DFT results

* the third transition state in the aqueous cleavage of the Si-O bond of Si(OSiH3)2(OH)-OH (a cluster model of SiO2) by two HF, 3 further explicit waters, etchant at 1 mol/L, its parts already together, associative path; at this point: Si-O breaks: ωB97M-V/SMD//B3LYP-D4 Si-O WBO (bond to leaving group) 0.20, central Si atomic charge (IAO) 1.96 e, q_IAO(leaving O) -0.74 e
* the first transition state in the aqueous cleavage of the Si-O bond of Si(OH)3-OTi(OH)3 (a cluster model of a silicate of Ti) by acid hydrolysis with H3O⁺, 3 further explicit waters, etchant at 1 mol/L, associative path; at this point: Si-O forms and H transfer: ωB97M-V/SMD//B3LYP-D4 Si-O WBO (bond to leaving group) 0.62, central Si atomic charge (IAO) 1.87 e, q_IAO(leaving O) -0.78 e, Si-O WBO (bond being formed) 0.46